First-principles data

## a free-standing (111) film of 5 cation layers cut from polar orthorhombic (Pca21) ZrO2, polar axis c, with 4 × (O replaced by NH) on each face per 46 Å² cell
PBEsol on r2SCAN+rVV10 geometries results
remark: not checked against measurements
parent bulk phase energy with the monoclinic (P21/c) bulk set to zero: 52.3 meV per cation

## a free-standing (111) film of 4 cation layers cut from cubic (Fm-3m) HfO2, bare, held to its symmetry
LDA on r2SCAN+rVV10 geometries results
remark: not checked against measurements
parent bulk phase energy with the monoclinic (P21/c) bulk set to zero: 166.0 meV per cation

## slab model of the orthorhombic Pca21 Hf0.5Zr0.5O2 (111) surface (free-standing, 5 cation layers), polar axis c, Hf and Zr in alternate planes, with 4 × (O replaced by NH) on each face per 45 Å² cell
one-shot HSE06 on r2SCAN+rVV10 orbitals and geometries results
remark: not checked against measurements
parent bulk phase energy with the monoclinic (P21/c) bulk set to zero: 66.1 meV per cation